Ga6As5Sb (space group #25), neutral As vacancy (site 2 of 3), simulation box of 24 atoms by HSE (remark: doubtful) → total spin magnetic moment of the cell 0.500 μB, largest on-site spin moment 0.077 μB
At, Te substitutional in a sheet, 1 out of 32 by r2SCAN+D4 → total spin magnetic moment of the cell 1 μB, largest on-site spin moment 0.376 μB
majindeite (Mo3Mg2O8), Mn at the Mg position (4-fold site), 1 out of 4 by r²SCAN → total spin magnetic moment of the cell 5 μB
KAt (space group #225), neutral H interstitial defect, simulation box of 32 atoms by PBEsol+SOC → total spin magnetic moment of the cell 0.956 μB, maximum magnitude of the site-projected orbital moment 0.020 μB
Zn2MgS3 (space group #157), As at the S position (next to 4 Zn), 1 out of 18 by DFT-LDA (remark: doubtful: the moment doesn't fit the electron count, so bands are partly filled on this k-mesh) → total spin magnetic moment of the cell 0.592 μB, largest on-site spin moment 0.239 μB
WZn2MgO6 (space group #146), Al at the Zn position (3-fold site), 1 out of 8 by vdW-DF2 → total spin magnetic moment of the cell 0.989 μB, largest on-site spin moment 0.237 μB
VTa2O6 (space group #162), neutral O vacancy, simulation box of 27 atoms by BLYP → total spin magnetic moment of the cell 9 μB, largest on-site spin moment 2.666 μB
CdSnGeO5 (space group C2/c), neutral Sn vacancy, 32-atom cell by r2SCAN+rVV10 → total spin magnetic moment of the cell 4 μB, largest on-site spin moment 0.909 μB
ordered In0.5Ga0.5Se (space group #51), Cd at the In position, 1 out of 8 by PBEsol+D3(BJ) (remark: doubtful: the moment doesn't fit the electron count, so bands are partly filled on this k-mesh) → total spin magnetic moment of the cell 0.555 μB, largest on-site spin moment 0.025 μB
FeLaO3 (space group #62), H at the O position (5-fold site), 1 out of 24 by HISS → total spin magnetic moment of the cell 29 μB, largest on-site spin moment 4.125 μB
ordered Mg0.5Cd0.5S0.5Se0.5 (space group #156), Sb at the S position (site 3 of 3), 1 out of 9 by r²SCAN → total spin magnetic moment of the cell 1 μB, largest on-site spin moment 0.322 μB
hexagonal Gd2O3 (space group #164), S at the O position (4-fold site), 1 out of 18 by GGA-PBEsol → total spin magnetic moment of the cell 84 μB, largest on-site spin moment 6.860 μB
MoFr2OCl5 (space group #107), neutral native Mo interstitial, simulation box of 36 atoms by r²SCAN → total spin magnetic moment of the cell 5.975 μB
ZrMnCu2S4 (space group #42), neutral antisite Cu on the Zr sublattice, simulation box of 32 atoms by r²SCAN (remark: doubtful: the moment doesn't fit the electron count, so bands are partly filled on this k-mesh) → total spin magnetic moment of the cell 0.722 μB, largest on-site spin moment 4.283 μB
SnWS4 (space group #164), P at the S position (site 3 of 4), 1 out of 24 by HSE06+D3(BJ) (remark: doubtful) → total spin magnetic moment of the cell 0.500 μB, largest on-site spin moment 0.149 μB
MnHfF6 (space group Fm-3m), neutral Hf-on-Mn antisite, 32-atom cell by r²SCAN → total spin magnetic moment of the cell 17 μB, largest on-site spin moment 4.441 μB
γ-Ti3O5, Cr at the Ti position (site 2 of 2), 1 out of 12 by HISS → total spin magnetic moment of the cell 0.000 μB, largest on-site spin moment 2.595 μB
W2ZrO8 (space group #31), neutral antisite W on the Zr sublattice, simulation box of 44 atoms by r2SCAN+rVV10 → total spin magnetic moment of the cell 2 μB, largest on-site spin moment 0.861 μB
ordered CdS0.375Se0.625 (space group #156), Sb at the Se position (site 2 of 5), 1 out of 15 by GGA-PBEsol (remark: doubtful: the moment doesn't fit the electron count, so bands are partly filled on this k-mesh) → total spin magnetic moment of the cell 0.556 μB, largest on-site spin moment 0.146 μB
Al7NAs6 (space group R3), Mg substituting for Al (site 1 of 3), 1 in 21 by AK13 (remark: doubtful) → total spin magnetic moment of the cell 0.998 μB
K5PdO2Br (space group P4/mmm), neutral Br-on-Pd antisite, 36-atom cell by DFT-LDA (remark: doubtful) → total spin magnetic moment of the cell 0.000 μB, largest on-site spin moment 0.000 μB
ordered Mg3In0.5Al0.5 (space group #123), Mn at the Mg position (next to 4 In and 8 Mg), 1 out of 24 by PBEsol+SOC (remark: doubtful) → total spin magnetic moment of the cell 3.252 μB
Nb2Cu3O8 (space group #2), Zn at the Nb position, 1 out of 4 by HSE (remark: not the ground state; doubtful: two programs disagree under PBEsol) → total spin magnetic moment of the cell 3 μB
NiMnF6 (space group #148), Ti at the Mn position, 1 out of 4 by r²SCAN → total spin magnetic moment of the cell 17 μB, largest on-site spin moment 2.658 μB